Computed values

compound  symmetry  case  method  density of states within about 0.2 eV of the Fermi level [states/eV per atom]  mean Fermi velocity [10⁵ m/s]
RhPt2Al  P3m1  at 10 GPa  GGA-PBE  0.767  4.473